At the r²SCAN on HSE06 geometries level, a substitutional Ni atom (NiC) in cubic diamond (C) (charge -2, spin 1, about C3v symmetry, nucleus: C with 4 C at 1.52 to 1.55 Å, 3.97 Å from the atom with the most spin, mean of 3 alike) (remark: in a test radical the isotropic part was over 25% off the all-electron value) shows a ¹³C isotropic hyperfine parameter a_iso of 6.64 MHz and a ¹³C anisotropic hyperfine parameter b (A∥ = a + 2b) of 0.79 MHz.